DFT results

Compound	Space group	Case	Functional	Remark	¹⁷O A_iso [MHz]	Axial component of the ¹⁷O hyperfine tensor, (A∥ − A_iso)/2 [MHz]
quartz (silica)	P3221	Fe atom occupying a Si lattice site (Fe_Si), charge +1, spin 3/2, about C2 symmetry, nucleus: O with 1 Fe at 1.69 Å and 1 Si at 1.69 Å, 1.69 Å from the atom with the most spin, mean of 2 alike	r2SCAN on HSE06 geometries	in a test radical the isotropic part was over 25% off the all-electron value	-13.5	7.17